EAM (force field) run on orthorhombic Zr2CoNi [#38] (remark: doubtful: it relaxed to a cell whose proportions differ from the given one's by over 8%) finished: cell volume per atom = 16 Å^3/atom
PET-OMat-S (machine-learned potential) run on Fe4CoNi3 [P4/mmm] finished: min. optical phonon freq. at Γ (imag. as negative) = 78.00 1/cm
HSE06 run on trigonal BeCdHgSe3 [#156], +1% biaxial strain in the (0001) plane finished: computed minimum direct band gap = 1.238 eV, directional harmonic mean hole mass ⟨1/mh*⟩⁻¹ = 0.260 mₑ, strain energy Es = 1.210 meV per atom, average of the two in-plane principal stresses (tension taken as positive) = 0.849 GPa
HSE06 run on Mo3S4 [R-3], +3% shear strain between [11-20] and [0001] finished: computed E_gap = 0.0 eV; vs experimental value: unstrained Mo3S4 (Mo6PbS8 type, R-3): band gap = 0 eV (a metal, no gap)
PBEsol run on YbGa2Al2 [I4/mmm] finished: enthalpy of formation = -0.4 eV/atom
HSE06+D3 run on CS14 [R-3m] finished: computed minimum direct band gap = 3.776 eV, directional harmonic mean hole mass ⟨1/mh*⟩⁻¹ = 2.894 mₑ
PBEsol+DMFT run on cubic TiNbZn4 [#216], -3% biaxial strain in the (001) plane finished: long-time d-shell moment in the paramagnet (maximum over sites) = 0.404 μ_B, largest unscreened (instantaneous) d-shell local moment = 1.835 μ_B, quasiparticle mass renormalization = 1.267
LDA run on tetragonal CdPb4S5 [#139] finished: cell volume per atom = 24 Å^3/atom